TaZr2S5Se (P3m1) was studied in rVV10, where its crystal density equals 4.990 g/cm^3, its average nearest-neighbor distance equals 2.584 angstrom, its length of lattice vector a equals 3.534 angstrom, its c equals 18.54 angstrom and its average nearest-neighbor distance at the 6-coordinate Zr site equals 2.617 angstrom. Within HSE, Li4NI (R-3m) is found to have a crystal density of 3.032 g/cm^3, an average nearest-neighbor distance of 2.151 angstrom, a length of lattice vector a of 3.839 angstrom, a c of 21.71 angstrom and an average nearest-neighbor distance at the 6-coordinate I site of 2.815 angstrom. ZrV5C6 (P4/mmm) was studied in GGA-PBEsol, where its crystal density equals 6.112 g/cm^3, its average nearest-neighbor distance equals 2.039 angstrom, its length of lattice vector a equals 3.001 angstrom, its c equals 12.61 angstrom and its average nearest-neighbor distance at the 6-coordinate V site equals 2.105 angstrom. Within r²SCAN, Ti4Zn3 (P6/mmm) is found to have a crystal density of 5.985 g/cm^3, an average nearest-neighbor distance of 2.545 angstrom, a length of lattice vector a of 5.009 angstrom, a c of 4.948 angstrom and an average nearest-neighbor distance at the 12-coordinate Zn site of 2.736 angstrom. Within HSE, Cs3Rb3Cl2Br4 (C2) is found to have a crystal density of 3.288 g/cm^3, an average nearest-neighbor distance of 3.463 angstrom, a length of lattice vector a of 8.641 angstrom, a b-axis length of 15.01 angstrom, a c of 8.637 angstrom and a β (conventional cell) of 109.5 deg. Within r²SCAN, CsInO2 (R-3m) is found to have a crystal density of 6.836 g/cm^3, an average nearest-neighbor distance of 2.443 angstrom, a length of lattice vector a of 3.422 angstrom, a c of 20.11 angstrom and an average nearest-neighbor distance at the 6-coordinate Cs site of 3.003 angstrom. Mn4Fe2Si5Ge (Imm2) was studied in r²SCAN, where its crystal density equals 5.479 g/cm^3, its average nearest-neighbor distance equals 2.416 angstrom, its length of lattice vector a equals 4.942 angstrom, its b-axis length equals 7.949 angstrom, its c equals 8.403 angstrom and its average bond length from Ge to its 6 closest atoms equals 2.460 angstrom. Within r²SCAN, CaIr2SiP (I4mm) is found to have a crystal density of 9.943 g/cm^3, an average nearest-neighbor distance of 2.525 angstrom, a length of lattice vector a of 4.038 angstrom, a c of 9.908 angstrom and an average nearest-neighbor distance at the 4-coordinate Ir site of 2.386 angstrom. AgBiO2 (P21/m) was studied in r²SCAN, where its crystal density equals 8.092 g/cm^3, its average nearest-neighbor distance equals 2.088 angstrom, its length of lattice vector a equals 6.608 angstrom, its b-axis length equals 3.537 angstrom, its c equals 6.792 angstrom and its β (conventional cell) equals 115.6 deg. Ge3N4 (germanium nitride) (I-43d) was studied in r²SCAN, where its crystal density equals 5.772 g/cm^3, its average nearest-neighbor distance equals 1.845 angstrom, its length of lattice vector a equals 6.806 angstrom and its average bond length from Ge to its 8 closest atoms equals 2.514 angstrom. When Ge3N4 (phase not stated) is measured, the density is 5.25 g/cm³ (300 K). Within GGA-PBEsol, Sr2YInAg2Se6 (Cm) is found to have a crystal density of 5.963 g/cm^3, an average nearest-neighbor distance of 2.760 angstrom, a length of lattice vector a of 18.08 angstrom, a b-axis length of 4.046 angstrom, a c of 8.371 angstrom and a β (conventional cell) of 103.6 deg. Within HSE, Na2InAsI6 (R3) is found to have a crystal density of 4.161 g/cm^3, an average nearest-neighbor distance of 2.996 angstrom, a length of lattice vector a of 7.955 angstrom, a c of 21.78 angstrom and an average nearest-neighbor distance at the 6-coordinate As site of 2.882 angstrom.